Simulation summary

Within RPBE on rescaled PBEsol geometries, the open step edge parallel to [11-2] between (111) terraces of Cu (copper) in Fm-3m (unreconstructed, one layer high) (remark: not checked against measurements; fitted to a few narrow terraces) is found to have a step-step interaction coefficient A (energy per unit length A/w², terrace width w) of 125 meV Å.
The step along [1-11] on the (110) surface of NiAl in Pm-3m (unreconstructed, one layer high) was studied in r²SCAN+rVV10 on rescaled PBEsol geometries (remark: not checked against measurements; not resolved from the numerical error), where its step-step interaction coefficient A (energy per unit length A/w², terrace width w) equals 286 meV Å.
The [010] step on the (100) surface of Ir (iridium) in Fm-3m (unreconstructed, one layer high) was studied in r²SCAN+rVV10 on rescaled PBEsol geometries (remark: not checked against measurements; not resolved from the numerical error), where its step-step interaction coefficient A (energy per unit length A/w², terrace width w) equals 252 meV Å.
The [-111] step on the (211) surface of Mo (molybdenum) in Im-3m (unreconstructed, one layer high) was studied in LDA on rescaled PBEsol geometries (remark: not checked against measurements; not resolved from the numerical error), where its step-step interaction coefficient A (energy per unit length A/w², terrace width w) equals -266 meV Å.